First-principles data

According to DFT (PBEsol), PdPtBr6 [R-3] has a density of states N(E) averaged over approximately E_F ± 0.2 eV of 0.719 states/eV per atom, an arithmetic mean of the Voigt and Reuss shear moduli of 10.88 GPa, an isotropic Young's modulus in the Voigt–Reuss–Hill (VRH) scheme of 29.85 GPa, an elastic stiffness coefficient c11 of 50.28 GPa, an elastic stiffness coefficient c12 of 24.11 GPa and an elastic stiffness coefficient c13 of 34.10 GPa.
According to HSE06 hybrid DFT, rhombohedral Ti₃NbCu₂Al₆ [R3m, No. 160] has a volume of 15.1 Å3/atom.